formula  space group  method  phonon-limited resistivity at 300 K [μΩ cm]
Ir5ZnAl4  P4/mmm  DFT-r2SCAN  3